Simulation summary

* monoclinic C7Y4 [#14], conduction-band electrons: r2SCAN + spin-orbit coupling (remark: The undoped crystal's own electrons and holes change the coefficient by 10 μV/K or more up to 10¹⁹ per cm³ at 300 K, up to 10¹⁹ at 600 K and up to 10²⁰ at 900 K, and the second set's often at heavier doping and lower temperature too. Those values hang on the gap, and on giving electrons and holes the same relaxation time. r2SCAN usually makes a gap too narrow. HSE06 gives these bands a gap of 0.33 eV) highest power factor over relaxation time (600 K) 12 ×10¹⁰ W/(m K² s)
* Mg2TeS [I-42d], electrons: HSE06 + spin-orbit coupling highest power factor over relaxation time (with a coefficient of at least 100 microvolt per K, 300 K) 1.9 ×10¹⁰ W/(m K² s), highest power factor over relaxation time (with a coefficient of at least 100 microvolt per K, 600 K) 22 ×10¹⁰ W/(m K² s)
* monoclinic LaO9Ta3 [#11], holes: HSE06 + spin-orbit coupling highest power factor over relaxation time (600 K) 20 ×10¹⁰ W/(m K² s), highest power factor over relaxation time (900 K) 20 ×10¹⁰ W/(m K² s)
* hexagonal gallium(II) sulfide, holes: r2SCAN + spin-orbit coupling highest power factor over relaxation time (600 K) 19 ×10¹⁰ W/(m K² s), highest power factor over relaxation time (900 K) 31 ×10¹⁰ W/(m K² s)
* tetragonal barium magnesium disilicate, holes: HSE06 + spin-orbit coupling (remark: The holes are so heavy that they may hop rather than move in bands, which the calculation assumes) highest power factor over relaxation time (900 K) 11 ×10¹⁰ W/(m K² s)
* hexagonal barium titanate [#194], holes: r2SCAN + spin-orbit coupling highest power factor over relaxation time (900 K) 31 ×10¹⁰ W/(m K² s)
* rhombohedral Bi3InSe6 [#160], holes: HSE06 + spin-orbit coupling highest power factor over relaxation time (300 K) 5.6 ×10¹⁰ W/(m K² s), highest power factor over relaxation time (600 K) 15 ×10¹⁰ W/(m K² s), highest power factor over relaxation time (900 K) 28 ×10¹⁰ W/(m K² s)
* monoclinic O6PbTi2 [#12], holes: HSE06 + spin-orbit coupling highest power factor over relaxation time (300 K) 22 ×10¹⁰ W/(m K² s), highest power factor over relaxation time (600 K) 46 ×10¹⁰ W/(m K² s), highest power factor over relaxation time (900 K) 62 ×10¹⁰ W/(m K² s)
* trigonal BaCu2GeS4 [#152], holes: HSE06 + spin-orbit coupling highest power factor over relaxation time (900 K) 18 ×10¹⁰ W/(m K² s)
* tetragonal Al3B2Ru4 [#123], conduction-band electrons: HSE06 + spin-orbit coupling highest power factor over relaxation time (300 K) 0.036 ×10¹⁰ W/(m K² s)
* AgZnF3 [Pm-3m], holes: HSE06 + spin-orbit coupling highest power factor over relaxation time (300 K) 52 ×10¹⁰ W/(m K² s), highest power factor over relaxation time (600 K) 58 ×10¹⁰ W/(m K² s), highest power factor over relaxation time (900 K) 56 ×10¹⁰ W/(m K² s)
* cubic InIrRuTi [#216], holes: HSE06 + spin-orbit coupling highest power factor over relaxation time (300 K) 6.4 ×10¹⁰ W/(m K² s), highest power factor over relaxation time (600 K) 17 ×10¹⁰ W/(m K² s), highest power factor over relaxation time (900 K) 30 ×10¹⁰ W/(m K² s)
* rhombohedral As2Ge3Se6 [#166], holes: r2SCAN + spin-orbit coupling (remark: The undoped crystal's own electrons and holes change the coefficient by 10 μV/K or more up to 10¹⁹ per cm³ at 600 K and up to 10²⁰ at 900 K, and the second set's often at heavier doping and lower temperature too. Those values hang on the gap, and on giving electrons and holes the same relaxation time. r2SCAN usually makes a gap too narrow. HSE06 gives these bands a gap of 0.54 eV) highest power factor over relaxation time (300 K) 22 ×10¹⁰ W/(m K² s), highest power factor over relaxation time (600 K) 52 ×10¹⁰ W/(m K² s), highest power factor over relaxation time (900 K) 72 ×10¹⁰ W/(m K² s)
* orthorhombic HfLa2O5 [#62], holes: r2SCAN + spin-orbit coupling highest power factor over relaxation time (300 K) 12 ×10¹⁰ W/(m K² s), highest power factor over relaxation time (600 K) 13 ×10¹⁰ W/(m K² s), highest power factor over relaxation time (900 K) 12 ×10¹⁰ W/(m K² s)
* triclinic Ca2O8Se3 [#2], holes: HSE06 + spin-orbit coupling (remark: The holes are so heavy that they may hop rather than move in bands, which the calculation assumes) highest power factor over relaxation time (600 K) 11 ×10¹⁰ W/(m K² s)
* tetragonal Pt4Sb4Ti3 [#121], conduction-band electrons: HSE06 + spin-orbit coupling highest power factor over relaxation time (300 K) 11 ×10¹⁰ W/(m K² s), highest power factor over relaxation time (600 K) 31 ×10¹⁰ W/(m K² s), highest power factor over relaxation time (900 K) 43 ×10¹⁰ W/(m K² s)